{"formula": "CaLu₂O₄", "sg": "#227", "xc": "DFT (r2SCAN)", "oxygen electric field gradient (EFG) asymmetry parameter": 0.00, "abs(C_Q) for O [MHz]": 0.625, "O NQR frequency ν_NQR (highest line) [MHz]": 0.188}
{"formula": "MgNb₃O₁₂Sr₄", "sg": "#229", "xc": "DFT (r2SCAN)", "niobium electric field gradient (EFG) asymmetry parameter": 0.00, "abs(C_Q) for Nb [MHz]": 88.9, "Nb NQR frequency ν_NQR (highest line) [MHz]": 14.8}